First-principles data

IrCu2Al3 (010) (Cmmm, #65) (18.8 Å film) was studied in r²SCAN, where its work function φ equals 4.81 eV.